Q: What does BEEF-vdW, on RPBE's structures give for the (100) surface of Mn6AlSi in P4/mmm?
A: The BEEF-vdW oxygen adsorption energy E_ads is -1.91 eV.

Q: What does BEEF-vdW, on RPBE's structures give for a (011) slab of CaAg₂ in Imma (remark: relaxed again to a volume 8% larger than its try's)?
A: The BEEF-vdW oxygen adsorption energy E_ads is -1.20 eV, the ΔE_OOH* (BEEF-vdW) is 1.43 eV and the BEEF-vdW adsorption energy of O relative to that of OOH is -2.63 eV.

Q: What does BEEF-vdW, on RPBE's structures give for a (0001) slab of TcIr₃ in P6₃/mmc?
A: The BEEF-vdW oxygen adsorption energy E_ads is 0.07 eV, the ΔE_CO* (BEEF-vdW) is -1.69 eV and the BEEF-vdW adsorption energy of O relative to that of CO is 1.76 eV.

Task: estimate the BEEF-vdW, on RPBE's structures result for a (010) slab of LaNi in Cmcm.
Answer: BEEF-vdW oxygen adsorption energy E_ads -2.13 eV

Task: estimate the BEEF-vdW, on RPBE's structures result for a (121) slab of MnNi₄ in I4/m.
Answer: BEEF-vdW oxygen adsorption energy E_ads -0.20 eV

Q: What does BEEF-vdW, on RPBE's structures give for a (001) slab of TaMoN in P4/nmm?
A: The BEEF-vdW oxygen adsorption energy E_ads is -0.42 eV.